We ran PET-OMat-S (machine-learned potential) on a neutral Ga vacancy in GaAlAsSb [P-4m2] (32-atom cell, from the pure elements) and found that its formation energy is 2.47 eV. When the neutral Zr_{Y} defect in Y2Zn3Zr [P-3m1] (36-atom cell, μi = μi(pure element)) is calculated with r²SCAN, the formation energy is 0.18 eV. We ran GGA-PBEsol on the neutral v_{Ca} defect in CaPd7 [Fm-3m] (32-atom supercell, Pd-rich conditions) and found that its formation energy is 1.19 eV. We ran SOGGA on the neutral Cu_{Ga} defect (3-fold site) in Cu3Ga6La2 [P31m] (33-atom cell, μi = μi(pure element)) (remark: doubtful: it includes the strain energy of another functional's geometry) and found that its formation energy is 1.12 eV.